formula & space group & functional & DOS(EF) [per eV per atom] \\
\hline
Be3Nb & R-3m & r2SCAN & 0.29 \\
GaAuBa2Te5 & Cmc21 & r2SCAN+rVV10 & 0.14 \\
Pt5PdTe12 & C2/m & r2SCAN+rVV10 & 0.37 \\
Zn2Au4MgSr & R-3m & r2SCAN & 0.34 \\
YPd12In3 & P4/mmm & r2SCAN & 0.66 \\
Al2PtLaSi & I4mm & r2SCAN & 0.25 \\
MoSnO4 & I41md & r2SCAN & 0.12 \\
NbTaCS2 & P3m1 & r2SCAN+rVV10 & 0.28 \\
Rh2VIn & I4/mmm & r2SCAN & 0.54 \\
Pd6Ag5Sb & Immm & r2SCAN & 0.26 \\
LaCoSi3 & Cmmm & r2SCAN & 0.45 \\
La2Pd4CuSn3 & P-4m2 & r2SCAN & 0.57 \\
Ti5Sb3 & P63/mcm & r2SCAN & 0.69 \\
Al3U2C4 & P63/mmc & r2SCAN & 0.74 \\
La2Ni4PtGe3 & P-4m2 & r2SCAN & 0.71 \\
GaPd4Y5 & P4/mmm & r2SCAN & 0.54 \\
GaPdV6 & Pm-3 & r2SCAN & 1.02 \\
Rh3Si7 & Im-3m & r2SCAN & 0.019 \\
TaHfLaN3 & P21/m & r2SCAN & 0.28 \\
ScMgAu2Ga2 & P-3m1 & r2SCAN & 0.36 \\
InGe6Te8 & R-3 & r2SCAN+rVV10 & 0.50 \\
InRuLa3 & P-1 & r2SCAN & 0.78 \\
FeCu3La2Sr2O10 & Pbam & r2SCAN+U & 0.15 \\
Sc3CoIr2 & P-3m1 & r2SCAN & 0.27 \\